Simulation summary

α-quartz SiO2, Se replacing O, charge +1, spin 1/2, about C1 symmetry, nucleus: O with 2 Si at 1.62 Å, 3.12 Å from the atom with the most spin | HSE06 | spin-up minus spin-down p occupation in the atom's PAW sphere: 0.018 electrons
Nb(110) with 0.8 Cl per nm² on its terrace, etch step *NbOCl2 + *Cl → NbOCl3(g) (the Nb is an adatom, and takes Cl from the terrace), 1.23 nm² cell | transition-state theory on rev-vdW-DF2//r²SCAN+rVV10 (remark: not checked against measurements; a higher saddle may lie on the way; the products lie above the transition state) | lg(k/s⁻¹) for passage over the barrier at 25 °C: 4.0 | lg(k/s⁻¹) for passage over the barrier at 250 °C: 7.7 | lg(k/s⁻¹) for passage over the barrier at 600 °C: 9.6
silicon adatom on the mixed nickel–silicon termination of MnP-type NiSi(010), ideal cut | RPBE + transition-state theory with r²SCAN vibrations (remark: the same calculation in r2SCAN missed its lab check on pure metals' adatoms; its lowest form is Si on Ni's site plus Ni adatom; this ideal face wouldn't be stable in equilibrium) | log10 of the surface-defect hopping diffusivity in cm²/s at 300 °C, transverse to [100]: -8.7
cleavage of hydrogen from surface-bound CH3C, with CH2C and H both staying adsorbed, on Al3Ti(110) terminated by aluminum | harmonic transition-state theory on optB88-vdW//rev-vdW-DF2 (remark: the same calculation in rev-vdW-DF2 missed its lab check on barriers) | base-10 logarithm of the forward reaction rate constant in s⁻¹ at 200 °C: 6.5 | base-10 logarithm of the forward reaction rate constant in s⁻¹ at 300 °C: 7.6 | base-10 logarithm of the forward reaction rate constant in s⁻¹ at 400 °C: 8.3 | log10 of the reverse rate constant in s⁻¹ at 300 °C, per site at unit coverages: 9.3